Simulation summary

Q: What does DFT-LDA give for Na$_4$MgTe$_2$Cl$_2$ (space group I4/mmm)?
A: The elastic tensor component C$_{13}$ is 17.14 GPa, the elastic tensor component C$_{33}$ is 54.55 GPa, the elastic tensor component C$_{44}$ is 13.39 GPa, the VRH Poisson's ratio is 0.272, the longitudinal acoustic velocity (polycrystalline average) is 4.087 km/s and the transverse sound velocity v$_t$ of the polycrystalline aggregate is 2.287 km/s.